Formula, Symmetry, System, Theory, Remark, Result, observed
NbW3Se6Te2, P3m1, "As substituting for Te (site 1 of 2), 1 in 6", HSE12s, -, electronic DOS in a window of about ±0.4 eV centered on the Fermi energy 0.331 states/eV per atom, -
Y3Rh2Au3, P-62m, -, MACE-MPA-0 (machine-learned potential), -, E_form -0.83 eV/atom, -
Co2CuAgAl4, C222, -, HSEsol, -, calculated bandgap 0.00 eV, -
Hf5Te4, I4/m, "Pt substituting for Hf (12-fold site), 10% Pt", HSE, -, electronic DOS in a window of about ±0.4 eV centered on the Fermi energy 0.440 states/eV per atom, -
ZnGaBi, "F-43m, #216", "neutral gallium monovacancy (V_Ga), 24-atom cell, from the pure elements", r²SCAN+SOC, doubtful, defect formation enthalpy ΔH_f -0.21 eV, -
cotunnite-type europium(II) chloride, -, "neutral chlorine monovacancy (V_Cl) (3-fold site), 24-atom cell", DD-r²SCANH, -, calculated width of the largest electronic gap close to E_F 1.993 eV; calculated HOMO-LUMO energy gap ΔE_HL 1.993 eV; total magnetic moment per cell 57 μ_B; highest spin magnetic moment among all atomic sites 6.988 μ_B, -
ZrNbRuC(11-20) surface, "P-6m2, #187", 6.2 Å film, HSE, -, electronic DOS in a window of about ±0.2 eV centered on the Fermi energy 0.408 states/eV per atom, -
RbO4Br, "Pnma, #62", "neutral hydrogen interstitial defect (H_i), 48-atom cell", GGA-PBEsol, doubtful, calculated width of the largest electronic gap close to E_F 1.658 eV, -
CaCu2In, "Pmma, #51", -, HSE, doubtful: it includes the strain energy of another functional's geometry, E_form -0.25 eV/atom, -
SiGeO4, I-4, -, HSE06+BSE, -, median photon energy of the optical transitions 10.58 eV, -
Ba4Sr4Ca5, I4/m, "(100) surface, 22.2 Å film", HSE, -, calculated bandgap 0.00 eV, -
Mg3Zn3S5Se, "Cm, #8", -, r²SCAN, -, electron effective mass 0.23 m0, -
MgZnSi2O6, C2/c, "(001) surface, 7.4 Å film", HISS, -, calculated E_g (direct) 5.409 eV, -
ordered In0.5Al1.5NP, "P3m1, #156", -, HSEsol, -, calculated bandgap 0.00 eV, -
Fr4OCl2(100) surface, "I4/mmm, #139", 8.7 Å film, r²SCAN, -, E_vac − E_CBM 1.46 eV, -
GeAs2Te4, R-3m, "P substituting for Ge, 1 in 4", rVV10, -, calculated HOMO-LUMO energy gap ΔE_HL 0.000 eV, -
CrPt5, P4/mmm, -, GGA-PBEsol, -, volume per atom 14.4 A^3/atom, -
In2Au2Sn(10-11) surface, "P-3m1, #164", 10.1 Å film, rev-vdW-DF2, -, E_vac − E_F 4.57 eV, -
HfZrC(11-20) surface, "P3m1, #156", 4.9 Å film, r²SCAN, -, ⟨d_NN⟩ 2.162 Å; film thickness (nucleus to nucleus) 3.166 Å; min. internuclear distance 2.120 Å, -
Hf2TaSe3Te3, "P3m1, #156", "neutral tellurium monovacancy (V_Te) (site 1 of 3), 36-atom cell, from the pure elements", HSE06+D3(BJ), doubtful: it includes the strain energy of another functional's geometry, defect formation enthalpy ΔH_f 3.66 eV, -
HfZr2NbN4(11-20) surface, "R-3m, #166", 4.8 Å film, TM, -, E_vac − E_F 3.46 eV, -
IrPt3Si4, "Pm, #6", -, HSE, -, electronic DOS in a window of about ±0.4 eV centered on the Fermi energy 0.174 states/eV per atom, -
Al2TeSSe, "Cc, #9", -, WC, -, mixing energy relative to Al2S2Se and Al2Te2Se in the I41md structure -4.183 meV per atom, -
CaAuBi2, I4/mmm, -, PET-OMAD-S (machine-learned potential), without LO-TO splitting, highest-frequency Γ mode without LO–TO splitting 166 cm⁻¹, -
Ga3Al2P4Sb, Imm2, -, OFR2, -, calculated width of the largest electronic gap close to E_F 0.931 eV; calculated HOMO-LUMO energy gap ΔE_HL 0.931 eV, -
ordered Cd0.4Zn0.6Se(11-20) surface, "R3m, #160", 8.2 Å film, SOGGA, -, E_vac − E_CBM 4.06 eV, -
Ag2SnFCl5, "I4mm, #107", -, r²SCAN, doubtful: it relaxed to a cell whose proportions differ from the given one's by over 8%, E_form -1.01 eV/atom, -
Sc6SeS5, C2/m, "(010) surface, 11.0 Å film", HSE, doubtful: it includes the strain energy of another functional's geometry, E_surf 1.01 J/m^2, -
silicon diselenide, "P2_1/c, #14", "tungsten-on-silicon substitution (W_Si) (site 2 of 2), 1 in 8", HSE06+D3(BJ), doubtful: this method may have relaxed the cell to another structure than the given one, calculated width of the largest electronic gap close to E_F 0.933 eV; calculated HOMO-LUMO energy gap ΔE_HL 0.933 eV, undoped SiSe2 (phase not stated): band gap = 2.4 eV
VW4CN4, "P3m1, #156", -, r²SCAN, -, electronic DOS in a window of about ±0.4 eV centered on the Fermi energy 0.398 states/eV per atom, -
L12 Ni3Ge, "Pm-3m, #221", "cobalt-on-germanium substitution (Co_Ge), 1 in 8", HSE, doubtful, substitution energy -0.97 eV, -
Ba2Au3Sn4Ge, P-4m2, "neutral Sn vacancy (site 2 of 3), 30-atom cell, from the pure elements", HSE, doubtful: it includes the strain energy of another functional's geometry, defect formation enthalpy ΔH_f 0.94 eV, -